At the DFT (r2SCAN) level, SrPtGeSi in Cmcm shows a bulk modulus K of 90 GPa. At the DFT (r2SCAN) level, Fe2CoPt3 in Cmmm shows a bulk modulus K of 219 GPa. According to DFT (r2SCAN), Mg2Ag2Ga in C2/m has a bulk modulus K of 70 GPa. According to r²SCAN+rVV10, C9H16DyNaO9 in P-1 has a bulk modulus K of 13 GPa. According to DFT (r2SCAN), LaSn2 in Cmmm has a bulk modulus K of 50 GPa. According to r²SCAN+U, Mg8Mn3O11 in R-3m has a bulk modulus K of 164 GPa. At the DFT (r2SCAN) level, La3Zn8Ga3 in C2/m shows a bulk modulus K of 72 GPa. According to DFT (r2SCAN), MgTeO4 in Pnc2 has a bulk modulus K of 148 GPa. At the DFT (r2SCAN) level, Nb3CP in Cmcm shows a bulk modulus K of 235 GPa. At the DFT (r2SCAN) level, ScPd2Ga2Sn in P-3m1 shows a bulk modulus K of 95 GPa. At the DFT (r2SCAN) level, RhV2Se4 in C2/m shows a bulk modulus K of 79 GPa. According to r²SCAN+rVV10, BaLa5Bi6 in C2/m has a bulk modulus K of 48 GPa. According to DFT (r2SCAN), Bi5Cu4S10 in C2/m has a bulk modulus K of 50 GPa. At the DFT (r2SCAN) level, Y10Ga3Sb3 in P-62m shows a bulk modulus K of 66 GPa. According to DFT (r2SCAN), BaTl4 in C2/m has a bulk modulus K of 31 GPa. According to r²SCAN+U, Mn3Fe2V(PO4)6 in P1 has a bulk modulus K of 138 GPa. At the DFT (r2SCAN) level, SrHfTeO6 in P-31c shows a bulk modulus K of 97 GPa. At the r²SCAN+U level, MnAlO(PO4) in P2_1/c shows a bulk modulus K of 81 GPa. According to DFT (r2SCAN), MnCoGa2 in P4/mmm has a bulk modulus K of 129 GPa. According to DFT (r2SCAN), Hf2RuGa3 in P6_3/mmc has a bulk modulus K of 161 GPa. According to r²SCAN+rVV10, In5Se5Cl in P2_1/m has a bulk modulus K of 37 GPa. At the DFT (r2SCAN) level, Mg3ZnAl in C2/m shows a bulk modulus K of 50 GPa. At the DFT (r2SCAN) level, Ca2Cu3InGa4 in P-4m2 shows a bulk modulus K of 74 GPa. According to DFT (r2SCAN), LiTaF6 in R-3 has a bulk modulus K of 13 GPa. According to r²SCAN+rVV10, BiAsTe3 in P2_1/m has a bulk modulus K of 30 GPa. According to DFT (r2SCAN), YScTa2Ge2 in P4mm has a bulk modulus K of 118 GPa. At the r²SCAN+U level, brownmillerite-type Ca2FeGaO5 shows a bulk modulus K of 140 GPa. At the DFT (r2SCAN) level, Ba13Ca2 in P-1 shows a bulk modulus K of 9 GPa. According to DFT (r2SCAN), Sc3Mg2Cu2 in Cmmm has a bulk modulus K of 61 GPa. According to DFT (r2SCAN), Sr4Ag3Zn in Pmm2 has a bulk modulus K of 29 GPa. According to DFT (r2SCAN), Y3WAl3Ge2 in P-62m has a bulk modulus K of 94 GPa. According to DFT (r2SCAN), Ta3Ge2 in P4/mbm has a bulk modulus K of 204 GPa.